First-principles data

r2SCAN run on CdFeMo2O8 in P2 finished: energy of formation = -1.90 eV/atom
r²SCAN+rVV10 run on Na2LaBiS4 in C2 finished: energy of formation = -1.52 eV/atom
r2SCAN run on Hf2N2S in P-3m1 finished: energy of formation = -1.98 eV/atom
r²SCAN+U run on Rb2CuTi2F12 in P-1 finished: energy of formation = -3.24 eV/atom